First-principles data

Compound, Space group, Case, Theory, Result, observed
monoclinic InAl2Sb3, Cc, -, DFT (PBEsol), formation energy per atom -0.10 eV/atom, -
hexagonal Zr3Ru2NiGa3, P-62m, "(10-10) facet, 18.4 Å thick", hybrid DFT (HSE06), work function Φ 3.94 eV, -
rhombohedral ordered In0.5Ga0.5P, R3m, -, DFT (r2SCAN), computed largest energy gap near the Fermi level 1.107 eV; computed HOMO-LUMO energy gap ΔEHL 1.107 eV, "In0.5Ga0.5P (alloy, F-43m): band gap 1.9 eV (298 K, direct, random alloy (disordered Ga/In))"
triclinic YPSe4, P-1, "sheet, 1L", DFT-LDA, electron effective mass m* 0.87 m0, -